Simulation summary

trigonal InGaAlN3 [No. 156], ε_biax = +1.5% in the (0001) plane
functional: DFT-PBE
volume: 13.1 Å³ per atom

hexagonal CaZnGeBi2 [No. 187]
functional: DFT (LDA)
volume: 28.9 Å³ per atom

monoclinic ScGaAl2N4 [No. 6]
functional: PET-MAD-S 1.6 (machine-learned potential)
volume: 11.6 Å³ per atom

trigonal ZrNbCN [No. 156]
functional: PET-OMat-S (machine-learned potential)
volume: 11.8 Å³ per atom